formula  symmetry  case  theory  remark  result
ZnTe–CdTe alloy (10% CdTe) doped with P to 10^17.9 cm⁻³, grown at 950 °C, anion share 0.4 and a hydrogen partial pressure of 10^−1 bar, with a post-growth anneal at 400 °C  -  -  VASP (PBEsol)  in holes, at the solubility limit  log₁₀(doping limit/cm⁻³) 20.10
cubic perovskite SrFeO3  Pm-3m  -  r2SCAN+U  -  ΔEf -2.24 eV per atom
YZrSb  I4/mmm  face: (0 0 1)  a learned potential, on slabs that it relaxed and DFT didn't  -  area-weighted surface energy of the Wulff shape (MLIP-relaxed slabs, no DFT relaxation) 1.37 J/m2; surface area share of the dominant form in the equilibrium morphology (slabs relaxed by ML potential, not DFT) 34 %; flatness of the Wulff polyhedron based on surface slabs relaxed only with a machine-learned force field 1.25; Wulff shape elongation (MLIP-relaxed slabs, no DFT relaxation) 1; sphericity Ψ of the Wulff construction from slabs optimized with a machine-learned interatomic potential and not with DFT 0.93; Wulff area fraction of {001} from slabs relaxed with a machine-learned potential and not with DFT 26 %
CuThSi(10-13)  P63/mmc, no. 194  -  r2SCAN  -  surface energy σ 1.62 J/m2
Mg2I3  P-31m  -  r2SCAN+rVV10  -  calculated density 3.86 g/cm^3; ΔE vs. competing phases 254 meV atom⁻¹; cohesive energy (E_coh) 2.44 eV per atom
Bi2Mg2Ra  P-3m1, no. 164  -  HSE06  -  theoretical VBM–CBM gap 0.85 eV
H3CO–Si–Si(O)–Br surface dimer under +1.5% strain  -  -  PBE  -  strain and steric energy 0.95 eV per dimer
CsCaAs  Pnma  -  r2SCAN+rVV10  -  net magnetization 0.00 Bohr magnetons per atom
Ca7Ni11In2  P-3m1  -  PBE  -  ΔEf -0.18 eV per atom
tetraberyllium boride  P4/nmm, no. 129  -  r2SCAN  -  net magnetization 0.00 Bohr magnetons per atom
Pt5NbP  P4/mmm, no. 123  -  PBEsol  -  ΔEf -0.54 eV per atom
Ir2Ca2Ge  Immm, no. 71  -  r2SCAN  -  theoretical VBM–CBM gap 0.00 eV